Calculated properties

AlN (10-10) surface, bare before adsorption, with 4.3 × 10¹⁴ Cl atoms/cm² adsorbed, removal of one surface atom as AlCl3(g), in-plane supercell area: 0.93 nm2 by HSE06//r²SCAN+rVV10 (remark: not checked against measurements; a rebuilt layer, which a real surface needn't reach; an upper bound) -> energy required for removal at the least strongly held site found, any ligands being taken from the surface 6.38 eV
initially bare Si0.5Ge0.5(100), with buckled dimers (p(2×2)), after adsorbing 3.3 HF per nm², removal of one surface atom as GeF4(g), in-plane supercell area: 1.23 nm2 by HSE06//r²SCAN+rVV10 (remark: not checked against measurements; an upper bound; one random arrangement of the alloy) -> energy required for removal at the least strongly held site found, any ligands being taken from the surface 9.02 eV
structure obtained from a monolayer of MoS2 by exchanging 5.7 S/nm² for 2 O apiece, removal of one surface atom as MoO3(g), in-plane supercell area: 1.40 nm2 by rev-vdW-DF2//r²SCAN+rVV10 (remark: not checked against measurements; a rebuilt layer, which a real surface needn't reach; an upper bound) -> energy required for removal at the least strongly held site found, any ligands being taken from the surface 5.70 eV
H-adsorbed Ge(100) (θ = 4.7 H/nm², clean starting surface: p(2×2), buckled dimers), removal of one surface atom as GeH(g), in-plane supercell area: 1.28 nm2 by r²SCAN+rVV10 (remark: not checked against measurements; an upper bound) -> energy required for removal at the least strongly held site found, any ligands being taken from the surface 5.76 eV
initially bare Si(100), with buckled dimers (p(2×2)), after adsorbing 5.1 HF per nm², removal of one surface atom as SiF2(g), 1.18 nm² cell by HSE06//r²SCAN+rVV10 (remark: not checked against measurements; a rebuilt layer, which a real surface needn't reach; an upper bound) -> energy required for removal at the least strongly held site found, any ligands being taken from the surface 2.91 eV
HF/a-Al2O3 (coverage 5.4 nm⁻², clean starting surface), removal of one surface atom as H2O(g), in-plane supercell area: 1.11 nm2 by HSE06//r²SCAN+rVV10 (remark: not checked against measurements; a rebuilt layer, which a real surface needn't reach; an upper bound; one patch of a glass that a learned potential made; the slab may be too thin) -> energy required for removal at the least strongly held site found, any ligands being taken from the surface 0.87 eV
(2×1) O/Mo(110) surface (1/2 ML O in 3-fold hollows) with an additional 21.5 adsorbed F per nm², removal of one surface atom as MoOF4(g), in-plane supercell area: 1.12 nm2 by rev-vdW-DF2//r²SCAN+rVV10 (remark: not checked against measurements; a rebuilt layer, which a real surface needn't reach; an upper bound) -> energy required for removal at the least strongly held site found, any ligands being taken from the surface 2.22 eV
hydroxylated wurtzite ZnO(0001) carrying 5.6 μ-OH per nm², after 1.8 HCl per nm² were adsorbed, removal of one surface atom as H2O(g), in-plane supercell area: 1.08 nm2 by r²SCAN+rVV10 (remark: not checked against measurements; a rebuilt layer, which a real surface needn't reach; an upper bound; the polar slab has an unscreened field) -> energy required for removal at the least strongly held site found, any ligands being taken from the surface 1.41 eV
Cu(110) surface carrying 1.4 adsorbed iodine atoms per nm², with no termination before adsorption, removal of one surface atom as CuI(g), in-plane supercell area: 0.72 nm2 by RPBE//r²SCAN+rVV10 (remark: not checked against measurements; an upper bound) -> energy required for removal at the least strongly held site found, any ligands being taken from the surface 2.81 eV
anatase TiO2(101) with 7.8 HCl per nm² adsorbed on the clean surface, removal of one surface atom as TiCl4(g), in-plane supercell area: 1.16 nm2 by rev-vdW-DF2//r²SCAN+rVV10 (remark: not checked against measurements; an upper bound) -> energy required for removal at the least strongly held site found, any ligands being taken from the surface 1.51 eV
initially bare C-type (bixbyite) In2O3(111) after 2-for-1 substitution of F for O at 1.7 O sites per square nanometer, removal of one surface atom as InF3(g), in-plane supercell area: 1.78 nm2 by r²SCAN+rVV10 (remark: not checked against measurements; an upper bound) -> energy required for removal at the least strongly held site found, any ligands being taken from the surface 7.54 eV
RuAl (110) surface, bare before adsorption, with 4.0 × 10¹⁴ F atoms/cm² adsorbed, removal of one surface atom as AlF3(g), in-plane supercell area: 1.00 nm2 by RPBE//r²SCAN+rVV10 (remark: not checked against measurements; a rebuilt layer, which a real surface needn't reach; an upper bound; r2SCAN+rVV10's magnetism here may be an artefact) -> energy required for removal at the least strongly held site found, any ligands being taken from the surface 1.12 eV
initially bare TiN(100) with 2.8 N per nm² removed and 2 O put in place of each, removal of one surface atom as TiO(g), in-plane supercell area: 0.71 nm2 by rev-vdW-DF2//r²SCAN+rVV10 (remark: not checked against measurements; a rebuilt layer, which a real surface needn't reach; an upper bound) -> energy required for removal at the least strongly held site found, any ligands being taken from the surface 6.25 eV
hydroxylated monoclinic HfO2(-111) at 2.3 terminal and 2.3 bridging OH per 100 Å², after adsorbing 6.1 HCl per 100 Å², removal of one surface atom as HfCl4(g), in-plane supercell area: 1.31 nm2 by rev-vdW-DF2//r²SCAN+rVV10 (remark: not checked against measurements; an upper bound) -> energy required for removal at the least strongly held site found, any ligands being taken from the surface 5.17 eV
Al(100) surface carrying 18.9 adsorbed fluorine atoms per nm², with no termination before adsorption, removal of one surface atom as AlF(g), in-plane supercell area: 1.27 nm2 by r²SCAN+rVV10 (remark: not checked against measurements; a rebuilt layer, which a real surface needn't reach; an upper bound) -> energy required for removal at the least strongly held site found, any ligands being taken from the surface 2.38 eV
HF-treated MoO3(010) (alpha phase, bare before treatment, 5.4 molecules adsorbed per nm²), removal of one surface atom as H2O(g), in-plane supercell area: 1.29 nm2 by r²SCAN+rVV10 (remark: not checked against measurements; a rebuilt layer, which a real surface needn't reach; an upper bound; the slab may be too thin) -> energy required for removal at the least strongly held site found, any ligands being taken from the surface 0.97 eV
hydroxyl-covered β-Ga2O3(010) (5.8 bridging and 5.8 terminal OH/nm²) after OH-to-Cl ligand exchange at 11.6 sites/nm², removal of one surface atom as GaCl3(g), in-plane supercell area: 1.37 nm2 by rev-vdW-DF2//r²SCAN+rVV10 (remark: not checked against measurements; a rebuilt layer, which a real surface needn't reach; an upper bound) -> energy required for removal at the least strongly held site found, any ligands being taken from the surface 1.44 eV
NiAl (110) surface, bare before adsorption, with 17.3 × 10¹⁴ Cl atoms/cm² adsorbed, removal of one surface atom as AlCl3(g), in-plane supercell area: 0.92 nm2 by RPBE//r²SCAN+rVV10 (remark: not checked against measurements; a rebuilt layer, which a real surface needn't reach; an upper bound; r2SCAN+rVV10's magnetism here may be an artefact) -> energy required for removal at the least strongly held site found, any ligands being taken from the surface -0.58 eV
rearranged fluorinated m-ZrO2(-111) with surface F, after 0.8 O/nm² are each replaced by 2 F, removal of one surface atom as ZrF4(g), in-plane supercell area: 1.33 nm2 by rev-vdW-DF2//r²SCAN+rVV10 (remark: not checked against measurements; a rebuilt layer, which a real surface needn't reach; an upper bound) -> energy required for removal at the least strongly held site found, any ligands being taken from the surface 2.16 eV
rearranged form of amorphous InGaZnO4 with OH, after adsorbing 5.2 HCl per nm², removal of one surface atom as H2O(g), 1.16 nm² cell by rev-vdW-DF2//r²SCAN+rVV10 (remark: not checked against measurements; a rebuilt layer, which a real surface needn't reach; an upper bound; one patch of a glass that a learned potential made) -> energy required for removal at the least strongly held site found, any ligands being taken from the surface 0.76 eV
Au(100) surface carrying 17.8 adsorbed bromine atoms per nm², with no termination before adsorption, removal of one surface atom as AuBr(g), in-plane supercell area: 1.34 nm2 by rev-vdW-DF2//r²SCAN+rVV10 (remark: not checked against measurements; a rebuilt layer, which a real surface needn't reach; an upper bound) -> energy required for removal at the least strongly held site found, any ligands being taken from the surface 1.72 eV
initially bare Ir(100), after adsorbing 0.9 H per nm², removal of one surface atom as Ir(g), 1.18 nm² cell by r²SCAN+rVV10 (remark: not checked against measurements; an upper bound) -> energy required for removal at the least strongly held site found, any ligands being taken from the surface 8.42 eV
F-modified α-quartz SiO2(0001) with F in place of 3.5 OH per nm², on a surface of 9.7 geminal silanols per nm², removal of one surface atom as SiF4(g), in-plane supercell area: 1.44 nm2 by HSE06//r²SCAN+rVV10 (remark: not checked against measurements; an upper bound) -> energy required for removal at the least strongly held site found, any ligands being taken from the surface 7.84 eV
rearranged form of hydroxylated hexagonal La2O3(0001), with OH, after adsorbing 5.0 HF per nm², removal of one surface atom as LaF3(g), 1.20 nm² cell by rev-vdW-DF2//r²SCAN+rVV10 (remark: not checked against measurements; a rebuilt layer, which a real surface needn't reach; an upper bound) -> energy required for removal at the least strongly held site found, any ligands being taken from the surface 4.78 eV